Simulation summary

tetragonal AgSrSi3 (I4mm, tetragonal); MACE-MPA-0 (machine-learned potential) (remark: without LO-TO splitting); maximum zone-center phonon frequency (no LO-TO splitting) 310 cm-1
tetragonal InZn2LiSe4 (I-42m, tetragonal); DFT-r2SCAN; effective mass of electrons 0.17 m_e
hexagonal NiSr (P6_3/mmc, hexagonal); revTPSS; computed E_gap 0.0 eV
orthorhombic MoWSi2 (Imm2, orthorhombic); DFT-PBEsol; frequency of the lowest Γ-point optical mode (negative values denote imaginary frequencies) 99.95 cm-1; λ 0.220; electronic mean free path at T = 300 K 11.58 nm